Computed values

m-HfO2(001)/a-SiO2 heterostructure, Si atom (bonded to 4 O at 1.62 to 1.67 Å; 5.1 Å from the defect's centre; 0.6 Å into the amorphous SiO2 from the interface) at interstitial H (charge +1; 0.6 Å into the amorphous SiO2 from the interface) in a stack / HSE06 ΔSCF (remark: atoms' shifts narrowly missed their lab check; one small model of the interface; the frozen core made Si's shifts 12% too large in test molecules) / Si 2p chemical shift relative to the same atom in the absence of the defect: 0.30 eV